{"compound": "clean (110)-oriented RuAl surface", "system": "O atom (in O3Ru; bonded to Ru, and to Al and Ru of the surface) of reacted RuO4 (split into O2Ru (on Al and Ru) and 2 × O (on Al and Ru)), coverage 1.00 × 10¹⁴ cm⁻²", "method": "r2SCAN+rVV10", "remark": "other products may be lower", "bond distance R(O–Ru) [Å]": 1.95, "O–Al(surf) bond length [Å]": 1.83, "O–Ru(surf) bond length [Å]": 2.09, "height above the topmost non-hydrogen atom of the adsorbate-free surface [Å]": 1.5}
{"compound": "AlN(10-10) with Al-NH2 and N-H surface groups, one on each top Al and N atom", "system": "reaction N-AlEt2* + H → N-AlEt* + C2H6 (ligand's removal by a hydrogen atom; following N-H* + AlEt3 → N-AlEt2* + C2H6; the grafted Al is bonded to one N and one NH2 of the surface), A = 0.93 nm² per surface cell", "method": "r2SCAN+rVV10", "remark": "not checked against measurements", "adsorption energy before reaction (negative if bound) [eV]": -0.18, "reaction energy with both reactants and products at infinite separation [eV]": -1.38, "reaction energy from separated reactants to adsorbed products, before desorption [eV]": -1.64, "E_des (product) [eV]": 0.26}
{"compound": "hydroxylated wurtzite ZnO(0001), with 5.6 bridging OH per nm²", "system": "reaction SiMe3(NMe2) → SiMe3* + NMe2* (SiMe3(NMe2) = (dimethylamino)trimethylsilane), 1.08 nm² cell, gas at 10 Pa", "method": "transition-state theory on optB88-vdW//r2SCAN+rVV10", "remark": "r2SCAN+rVV10 missed its lab check on sticking probabilities; includes a rearrangement of the surface; other bonds change too; the polar slab has an unscreened field; the product can fall back, so it assumes a further step that takes 1 s; the saddle may be that of another motion", "base-10 logarithm of the per-site net rate in s⁻¹ at 150 °C, assuming no competing reactions": 0.3, "base-10 logarithm of the per-site net rate in s⁻¹ at 250 °C, assuming no competing reactions": -0.4, "base-10 logarithm of the per-site net rate in s⁻¹ at 350 °C, assuming no competing reactions": -1.4, "base-10 logarithm of the per-site net rate in s⁻¹ at 450 °C, assuming no competing reactions": -3.2}
{"compound": "isolated neutral Zn–Hg atom pair", "system": "for the lowest-energy unrestricted determinant found", "method": "scalar-relativistic r2SCAN", "net number of unpaired spins at a separation of 0.8 Å": 2, "net number of unpaired spins at a separation of 0.9 Å": 2, "net number of unpaired spins at a separation of 1 Å": 2, "net number of unpaired spins at a separation of 1.1 Å": 2, "net number of unpaired spins at a separation of 1.2 Å": 2, "net number of unpaired spins at a separation of 1.3 Å": 2}